bare, unpassivated NiSi(010) (space group No. 62, Pnma setting, b shortest), surface Ni atom (bonded to 4 Si, and to 2 C of the adsorbate; 0.3 Å above the adsorbate-free surface's top heavy atom) beside intact adsorbed thiophene, θ = 0.89 nm⁻²; r²SCAN ΔSCF on r²SCAN+rVV10 geometries (remark: its lab check passed, but had no case like this; the thin slab distorts; the surface is metastable, as it has a lower form); Ni 2p3/2 core-level shift with respect to the substrate line -0.51 eV; initial-state contribution to the Ni 2p3/2 core-level shift relative to the substrate peak -0.56 eV; final-state relaxation term in BE(Ni 2p3/2) − BE(substrate Ni 2p3/2) 0.05 eV